First-principles data

## AgBC4As4 [P-43m]
DFT-LDA results
remark: doubtful: it includes the strain energy of another functional's geometry
energy of formation: 1.52 eV/atom

## Sn3Si7 [Cm]
PET-OMat-S (machine-learned potential) results
energy of formation: 0.12 eV/atom